LuBiV₂O₈ (I4̄m2) by MVS → hole mass (harmonic mean over directions) 1.321 m_e